Simulation summary

When Cs2PdBr4 (P4/mmm) is calculated with r²SCAN+rVV10, the electrons per atom (filled shells, Cs 5p) is 6.0, the band centre from the valence band top (filled shells, Cs 5p) is -6.87 eV, the electrons per atom (filled shells, Pd 4d) is 8.9, the band centre from the valence band top (filled shells, Pd 4d) is -1.35 eV, the electrons per atom (filled shells, Br 4p) is 5.5 and the band centre from the valence band top (filled shells, Br 4p) is -1.68 eV. When BaAuF6 (C2/m, monoclinic) is calculated with r²SCAN, the electrons per atom (filled shells, Ba 5p) is 6.0, the band centre from the valence band top (filled shells, Ba 5p) is -10.00 eV, the electrons per atom (filled shells, Au 5d) is 8.3, the band centre from the valence band top (filled shells, Au 5d) is -4.35 eV, the electrons per atom (filled shells, F 2p) is 5.6 and the band centre from the valence band top (filled shells, F 2p) is -2.76 eV.